DFT results

- ScV$_{2}$ (I4/mmm), (110) facet, 9.0 Å film: rev-vdW-DF2 work function 4.12 eV
- Se$_{5}$TeW$_{3}$ (Cm): GLLB-SC calculated band gap 1.53 eV
- AuNiSn$_{2}$ (Pmmn), (010) facet, 9.0 Å film: DFT-PBEsol density of states within about 0.2 eV of the Fermi level 0.496 states/eV per atom
- Cr$_{8}$N (P4$_{2}$/mnm), (100) facet, 16.5 Å film: DFT-r2SCAN calculated band gap 0.00 eV
- CSi$_{4}$ (C2), substitutional P impurity at the Si site (site 4 of 5), 1 in 32: r²SCAN+D4+SOC substitution energy 1.12 eV
- V3Mo4 (I4/mmm), (100) surface, 7.6 Å film: r²SCAN+SOC work function 3.88 eV
- BaCdO$_{2}$ (Pnma), (001) facet, 11.9 Å film: DFT-HSE06 mean distance to the nearest neighbour 2.275 Å, distance between the film's outermost nuclei 10.85 Å, shortest distance between two atoms 2.082 Å
- AtBr$_{3}$ (Cmc2$_{1}$): rVV10 bulk modulus 18 GPa
- NbO$_{8}$Ti$_{3}$ (C2/m), neutral Ti monovacancy (site 2 of 2), 36-atom cell, from the pure elements: r²SCAN+rVV10 formation energy 7.67 eV
- Ga$_{3}$LaRh (I4mm), (100) facet, 4.3 Å film: r²SCAN+SOC (remark: doubtful: it includes the strain energy of another functional's geometry) surface energy 1.23 J/m2
- CaGe$_{2}$Rh$_{2}$ (I4/mmm): r²SCAN-L (remark: doubtful: it includes the strain energy of another functional's geometry) formation energy -0.79 eV/atom
- Cd$_{5}$O$_{6}$Zn (C2/m), substitutional As impurity at the O site (site 1 of 2), 1 in 18: r²SCAN+rVV10+SOC calculated gap between filled and empty levels 0.000 eV
- B2 RuTi (Pm$\bar{3}$m), substitutional In impurity at the Ti site, 1 in 16: r²SCAN+rVV10 density of states within about 0.4 eV of the Fermi level 0.225 states/eV per atom
- Cd$_{2}$MgS$_{6}$Zn$_{3}$ (Cm), neutral Zn antisite on the Cd site (site 1 of 2), 36-atom cell, from the pure elements: r²SCAN+rVV10 (remark: doubtful: it includes the strain energy of another functional's geometry) formation energy -0.35 eV
- AuBiIn (P6$_{3}$mc): PET-OMat-S (machine-learned potential) formation energy -0.09 eV/atom
- S$_{5}$Sn$_{4}$ (I4/m), neutral interstitial H atom, 36-atom cell: DFT-r2SCAN density of states within about 0.4 eV of the Fermi level 0.340 states/eV per atom
- silver orthosilicate (P4$_{2}$/n), (001) facet, 9.3 Å film: DFT-r2SCAN electron affinity 5.69 eV
- MoNbSi (P$\bar{6}$2m): DFT-HSE06 (remark: doubtful: it includes the strain energy of another functional's geometry) formation energy -0.64 eV/atom
- Co$_{3}$Ni$_{2}$Pd (P$\bar{6}$m2), (11$\bar{2}$0) facet, 3.8 Å film: DFT-r2SCAN surface energy 2.19 J/m2
- Pt$_{3}$S$_{2}$Se$_{6}$Zr (P3m1), neutral S antisite on the Se site (site 1 of 6), 36-atom cell, from the pure elements: r²SCAN+D3(BJ) formation energy -0.06 eV
- silver monobromide, film with its surfaces parallel to the (110) planes, about 14 Å thick, with Na for the outermost Ag: DFT-PBEsol electron affinity 3.28 eV
- Ag$_{8}$In$_{2}$Mg (C2/m), (100) facet, 14.3 Å film: DFT-r2SCAN work function 4.14 eV
- C$_{2}$CrTi (P6$_{3}$/mmc): DFT-HSE06 density of states within about 0.4 eV of the Fermi level 0.089 states/eV per atom
- Ag$_{2}$BInS$_{4}$ (I$\bar{4}$): SevenNet-l3i5 (machine-learned potential) formation energy -0.33 eV/atom